Simulation summary

Calculations on As1 O2 (P-1) with r2SCAN+rVV10 yield a theoretical monolayer bandgap E_g of 4.15 eV and a theoretical monolayer direct band gap of 4.25 eV.

With HSE06, we obtain for B12 H18 N2 Na2 (P-3m1) a theoretical monolayer bandgap E_g of 5.57 eV.

Calculations on RbRe2O2F9 (P2/c) with HSE06 yield a theoretical monolayer bandgap E_g of 3.19 eV.

With HSE06, we obtain for Mg(OH)2 (P-3m1) a theoretical monolayer bandgap E_g of 4.79 eV.